Computed values

r2SCAN with semicore states gives a Zn atom (bonded to 4 O at 1.89 to 2.05 Å) (the lower in coupling of 2 such) in amorphous InGaZnO4 of low density (4.75 g/cm³) (defect-free, quenched sample 5) (remark: such values missed their lab check; a learned potential made the glass) a quadrupole coupling C_Q of ⁶⁷Zn of -23.4 MHz.